Calculated properties

With DFT-LDA, we obtain for Sc2GeO (P63/mmc) a density of states within about 0.2 eV of the Fermi level of 0.458 states/eV per atom.

With HISS, we obtain for Ga₂Ge₂Y (I4/mmm) a density of states within about 0.2 eV of the Fermi level of 0.267 states/eV per atom.

With r2SCAN+SOC, we obtain for D022 Ni₃Ta (I4/mmm) (-2.4% equibiaxial strain in (100)) a density of states within about 0.2 eV of the Fermi level of 0.374 states/eV per atom, a mean Fermi velocity of 4.424 10⁵ m/s, an energy relative to the unstrained cell of 14.07 meV/atom and a mean in-plane stress, positive in tension of -8.118 GPa.

With HSE, we obtain for AlAs₂Ga₂InN₂ (Pm) (external pressure of 2 GPa) a density of states within about 0.2 eV of the Fermi level of 0.086 states/eV per atom.

With LDA (VWN), we obtain for tetragonal CuO₂Sr (+0.8% equibiaxial strain in (001)) a density of states within about 0.2 eV of the Fermi level of 0.185 states/eV per atom and a mean Fermi velocity of 6.584 10⁵ m/s.

Calculations on NbWSSe3 (P3m1) (at 8 GPa) with optPBE-vdW yield a density of states within about 0.2 eV of the Fermi level of 0.471 states/eV per atom.

Calculations on MgRh₅ (R32) (external pressure of 3 GPa) with r²SCAN yield a density of states within about 0.2 eV of the Fermi level of 1.352 states/eV per atom.

With WC, we obtain for Co4HfNbSi4 (Cmmm) a density of states within about 0.2 eV of the Fermi level of 0.479 states/eV per atom.

Calculations on PtSSe₃Sn (P3m1) with DFT-LDA yield a density of states within about 0.2 eV of the Fermi level of 0.132 states/eV per atom.

With HSE, we obtain for InLi₆Sn (P6̄m2) (fixed Mg₆InSn cell) a density of states within about 0.2 eV of the Fermi level of 0.405 states/eV per atom.

With DFT-LDA, we obtain for HfRuCoAl (F-43m) a density of states within about 0.2 eV of the Fermi level of 0.124 states/eV per atom, a shear modulus (Hill average) of 107.5 GPa, a Young's modulus (Hill average) of 276.9 GPa, an elastic constant C11 of 367.6 GPa, an elastic constant C12 of 141.5 GPa and an elastic constant C44 of 104.0 GPa.

Calculations on MoTa₄ (I4/m) with WC yield a density of states within about 0.2 eV of the Fermi level of 1.066 states/eV per atom.

Calculations on Co₂NiW (I4/mmm) with HISS yield a density of states within about 0.2 eV of the Fermi level of 0.457 states/eV per atom and a mean Fermi velocity of 5.280 10⁵ m/s.

Calculations on AlAu (P6/mmm) with r2SCAN+SOC yield a density of states within about 0.2 eV of the Fermi level of 0.328 states/eV per atom.

With HISS, we obtain for L12 Ag₃In (+2.25% [001]/[110] shear strain) a density of states within about 0.2 eV of the Fermi level of 0.233 states/eV per atom, a mean Fermi velocity of 14.87 10⁵ m/s and a shear stress of 1.254 GPa.

Calculations on Ru2GaAl (Fm-3m) with LDA (VWN) yield a density of states within about 0.2 eV of the Fermi level of 0.833 states/eV per atom and a mean Fermi velocity of 5.032 10⁵ m/s.